First-principles data

Q: What does a model fitted to full electron-phonon transport (PBEsol, on bands fitted to HSE06's, with spin-orbit coupling) give for Be$_3$CdSe$_4$ in Pmn2$_1$, no. 31 (carriers: holes)?
A: The p-type PF_max (averaged over directions, model fitted to full electron-phonon matrix elements) is 7.4 μW/(cm K²).

Task: estimate the a model fitted to full electron-phonon transport (PBEsol, on bands fitted to HSE06's, with spin-orbit coupling) result for beryllium telluride in P6$_3$mc, no. 186.
Answer: p-type PF_max (averaged over directions, model fitted to full electron-phonon matrix elements) 20 μW/(cm K²)

Task: estimate the a model fitted to full electron-phonon transport (PBEsol, on bands fitted to HSE06's) result for S$_2$SeY$_2$ in P$\bar{3}$m1, no. 164 (carriers: holes).
Answer: p-type PF_max (averaged over directions, model fitted to full electron-phonon matrix elements) 2.4 μW/(cm K²)

Q: What does a model fitted to full electron-phonon transport (PBEsol, on bands fitted to HSE06's, with spin-orbit coupling) give for Al$_3$LiSb$_2$Sn in Imm2, no. 44 (carriers: holes)?
A: The p-type PF_max (averaged over directions, model fitted to full electron-phonon matrix elements) is 27 μW/(cm K²).